Computed values

Compound	Space group	Functional	D_calc [g/cc]	Energy above the lowest-energy combination of other phases [meV/atom]	Cohesion energy [eV per atom]
BiCdSe2Br	No. 12	r²SCAN+rVV10	6.82	-5	2.84
BaPa2O6	No. 225	r²SCAN	7.02	111	7.18